Task: estimate the PET-MAD (on structures that it relaxed, not DFT) result for the (0001) surface of AlB2 (space group P6/mmm).
Answer: energy barrier for dissociating gaseous H2 on the surface from a machine learning force field (MLFF), with structures optimised by the same model 0.37 eV